DFT results

r²SCAN run on AlNaF₄ (010) surface (Cmcm), Na termination above 2 F finished: surface energy = 0.32 J/m²
r2SCAN+U run on CaFeO2 (P-421m), (001) surface, ending in Ca over 2 O finished: surface energy = 1.12 J/m²